DFT results

According to DD-PBE0, SrBaLiO6At (F-43m) has a computed Eg of 2.9 eV.
At the mBEEF level, Li3SbS4 (I4/mmm) shows a volume per atom of 18 Å³ per atom.
At the r2SCAN level, lead metaantimonate (PbSb2O6) (P-31m) shows a cell length a of 5.318 Å, a unit-cell edge length c of 5.405 Å, a mass density of 6.857 g/cm^3, a mean nearest-neighbour distance of 2.062 Å, a smallest first-neighbour distance of antimony of 1.998 Å and a longest Sb bond length in the first coordination shell of 1.998 Å. Measurements on it find a = 5.3, c = 5.37 Å (PbSb2O6 type).
At the HSE06 level, Nb11Mo (Immm) shows a ΔEf of 0.0 eV/atom.
At the HSE06 level, Mg2Zn3SSe4 (R3m) (+3% biaxial strain in the (10-10) plane) shows a computed Eg of 2.4 eV.
At the PET-OMat-S (machine-learned potential) level, ZnK2Cl2Br2 (I4/mmm) shows a single-crystal elastic constant C44 of 5.00 GPa, a Poisson's ratio νH in the Hill approximation of 0.309, a polycrystalline longitudinal sound velocity of 3.066 km/s, a vt (polycrystal) of 1.611 km/s and an elastic Debye temperature θD of 173.0 K.
According to PET-MAD-S 1.6+D3(BJ) (machine-learned potential), CH4N2O (P2_12_12) (at 0.5 GPa) (remark: doubtful: it relaxed to a cell whose proportions differ from the given one's by over 8%) has a volume per atom of 8 Å³ per atom.
At the rVV10 level, C3H6N2S (P2_1/c) (at 2 GPa) shows a computed Eg of 3.3 eV.
At the r2SCAN level, Al3Fe2RhZr3 (P-62m) shows a single-crystal elastic constant C33 of 180.3 GPa, a single-crystal elastic constant C44 of 87.36 GPa, a Poisson's ratio νH in the Hill approximation of 0.332, a polycrystalline longitudinal sound velocity of 5.947 km/s, a vt (polycrystal) of 2.984 km/s and an elastic Debye temperature θD of 394.4 K.
At the PET-MAD-S 1.6 (machine-learned potential) level, ordered In0.5Ga0.5As (P3m1) (+2.4% biaxial strain in the (10-10) plane) shows a volume per atom of 27 Å³ per atom.
At the PBEsol level, CePd2Al3In5 (Cm) (-3% biaxial strain in the (100) plane) shows a density of states N(E) averaged over approximately EF ± 0.4 eV of 0.864 states/eV per atom, a spin polarization near EF of 47.56 %, a highest spin magnetic moment among all atomic sites of 0.805 Bohr magnetons, a strain energy of 15.23 meV per atom and a mean in-plane stress σ∥ (positive = tensile) of -4.155 GPa.
According to PBEsol, GaYCO (R-3m) (on the lattice of YAlCO) has an incompressibility of 170 GPa.
According to LDA, plutonium dodecaboride (PuB12) (Fm-3m) (+1% uniaxial strain along [001]) has a computed Eg of 0.0 eV.
According to PET-MAD-S 1.6 (machine-learned potential), GaInSc4C2 (R-3m) has a Hill shear modulus of 39.11 GPa, a VRH-averaged elastic modulus E of 100.4 GPa, a single-crystal elastic constant C11 of 148.4 GPa, a single-crystal elastic constant C12 of 49.20 GPa, a single-crystal elastic constant C13 of 32.60 GPa and a single-crystal elastic constant C33 of 168.8 GPa.
According to HISS, Ni8Mg (I4/mmm) (on the lattice of Ni8Al) has a computed Eg of 0.0 eV.
According to r2SCAN, RbTaCl6 (C2/m) has an average of the 6 shortest interatomic distances from the Ta site of 2.358 Å.
At the HSE12+SOC level, orthorhombic strontium molybdate(IV) shows a computed Eg of 0.0 eV.
At the LDA level, Ru5ZrSi4 (P4/mmm) (+1.12% shear strain between [001] and [100]) shows a density of states N(E) averaged over approximately EF ± 0.2 eV of 0.445 states/eV per atom.
At the rMS-RPBEl level, MoVTi2S8 (Pmm2) (remark: doubtful: it includes the strain energy of another functional's geometry) shows a ΔEf of -0.9 eV/atom.
According to r2SCAN, HfWCSi (R3m) (at 10 GPa) has a cell length a of 3.193 Å, a unit-cell edge length c of 18.49 Å, a mass density of 12.28 g/cm^3, a mean nearest-neighbour distance of 2.263 Å, a smallest first-neighbour distance of hafnium of 2.221 Å and a longest Hf bond length in the first coordination shell of 2.221 Å.
At the r2SCAN+D3(BJ) level, Bi3S4 (R-3m) (+0.8% biaxial strain in the (0001) plane) shows a volume per atom of 26 Å³ per atom.
At the PET-OMat-S (machine-learned potential) level, Sc2Y3SiTe5 (C2/m) (-1.6% biaxial strain in the (010) plane) shows a strain energy of 6.314 meV per atom and a mean in-plane stress σ∥ (positive = tensile) of -2.218 GPa.
According to PET-OMAD-S (machine-learned potential), Bi3Sb2Se2 (C2/m) has a volume per atom of 31 Å³ per atom.
According to PBEsol, TaCo2B4 (Immm) has a ΔEf of -0.6 eV/atom.